Simulation summary

Q: What does r²SCAN+U give for NiCoO2 (space group R-3m)?
A: The ρ is 6.61 g/cm³ and the decomposition energy (negative if stable) is 3 meV atom⁻¹.

Q: What does r²SCAN+U give for NaMnF3 (space group Pnma)?
A: The ρ is 3.55 g/cm³ and the decomposition energy (negative if stable) is -8 meV atom⁻¹.
In the lab, NaMnF3 (Pnma) shows a density of 3.48 g/cm³.

Task: estimate the r²SCAN+rVV10 result for Ga2Ge2S7 (space group Imm2).
Answer: ρ 3.52 g/cm³, decomposition energy (negative if stable) 19 meV atom⁻¹ and cohesion energy 3.82 eV per atom

Q: What does r²SCAN+rVV10 give for rhombohedral Ge<sub>2</sub>AsTe (space group R-3m)?
A: The ρ is 6.49 g/cm³, the decomposition energy (negative if stable) is 144 meV atom⁻¹, the cohesion energy is 3.34 eV per atom and the D(E<sub>F</sub>) is 0.48 per eV per atom.

Task: estimate the r2SCAN meta-GGA result for V3Ir2Pt (space group P4/mmm).
Answer: ρ 14.65 g/cm³, decomposition energy (negative if stable) 46 meV atom⁻¹, cohesion energy 6.24 eV per atom and D(E<sub>F</sub>) 0.93 per eV per atom

Q: What does r2SCAN meta-GGA give for monoclinic ZnCu<sub>2</sub>S<sub>3</sub> (space group Cc)?
A: The ρ is 4.44 g/cm³, the cohesion energy is 3.49 eV per atom and the D(E<sub>F</sub>) is 0.654 per eV per atom.

Q: What does r2SCAN meta-GGA give for tetragonal SnPt<sub>2</sub>Sc<sub>2</sub>Te (space group I-42d)?
A: The ρ is 9.29 g/cm³, the decomposition energy (negative if stable) is -22 meV atom⁻¹ and the cohesion energy is 5.36 eV per atom.

Q: What does r2SCAN meta-GGA give for tetragonal Sn<sub>2</sub>InNaSb<sub>4</sub> (space group I-4)?
A: The ρ is 4.90 g/cm³, the decomposition energy (negative if stable) is 102 meV atom⁻¹ and the cohesion energy is 2.62 eV per atom.